Calculated properties

DFT (r2SCAN) gives Gd2MoO6 (C2/c) an α_V/3 at 100 K of 5.4 10⁻⁶/K, an α_V/3 at 200 K of 8.7 10⁻⁶/K, an α_V/3 at 300 K of 9.9 10⁻⁶/K, an α_V/3 at 400 K of 10.5 10⁻⁶/K, an α_V/3 at 500 K of 10.8 10⁻⁶/K and an α_V/3 at 700 K of 11.1 10⁻⁶/K.

DFT (r2SCAN) gives 4H-ZnS an α_V/3 at 1000 K of 8.4 10⁻⁶/K and an α_V/3 at 1300 K of 8.4 10⁻⁶/K.

r2SCAN+rVV10 predicts that wurtzite MgTe (P63mc) has an α_V/3 at 1000 K of 5.8 10⁻⁶/K and an α_V/3 at 1300 K of 5.8 10⁻⁶/K.

DFT (r2SCAN) predicts that Y₃Al₅O₁₂ garnet has an α_V/3 at 100 K of 2.2 10⁻⁶/K, an α_V/3 at 200 K of 4.9 10⁻⁶/K, an α_V/3 at 300 K of 6.5 10⁻⁶/K, an α_V/3 at 400 K of 7.4 10⁻⁶/K, an α_V/3 at 500 K of 7.9 10⁻⁶/K and an α_V/3 at 700 K of 8.4 10⁻⁶/K. Experimentally, Y3Al5O12 (Ia-3d) has a linear thermal expansion coefficient of 6.9 10⁻⁶/K (310 K).

DFT (r2SCAN) gives monoclinic YOF (P2₁/c, monoclinic) an α_V/3 at 100 K of 1.8 10⁻⁶/K, an α_V/3 at 200 K of 5.3 10⁻⁶/K, an α_V/3 at 300 K of 6.9 10⁻⁶/K, an α_V/3 at 400 K of 7.6 10⁻⁶/K, an α_V/3 at 500 K of 8.0 10⁻⁶/K and an α_V/3 at 700 K of 8.3 10⁻⁶/K.

DFT (r2SCAN) gives orthorhombic ZnAlON (Pmc2₁, orthorhombic) an α_V/3 at 100 K of 1.4 10⁻⁶/K, an α_V/3 at 200 K of 3.5 10⁻⁶/K, an α_V/3 at 300 K of 5.0 10⁻⁶/K, an α_V/3 at 400 K of 5.9 10⁻⁶/K, an α_V/3 at 500 K of 6.4 10⁻⁶/K and an α_V/3 at 700 K of 7.0 10⁻⁶/K.

DFT (r2SCAN) gives MgZnSi2P4 (I-4) an α_V/3 at 1000 K of 6.2 10⁻⁶/K and an α_V/3 at 1300 K of 6.3 10⁻⁶/K.

DFT (r2SCAN) predicts that Ta2N (P-31m) has an α_V/3 at 100 K of 2.8 10⁻⁶/K, an α_V/3 at 200 K of 4.2 10⁻⁶/K, an α_V/3 at 300 K of 5.1 10⁻⁶/K, an α_V/3 at 400 K of 5.5 10⁻⁶/K, an α_V/3 at 500 K of 5.8 10⁻⁶/K and an α_V/3 at 700 K of 6.0 10⁻⁶/K. Experimentally, Ta2N (P63/mmc) has a linear thermal expansion coefficient of 5.2 10⁻⁶/K (294 to 1270 K, approximate).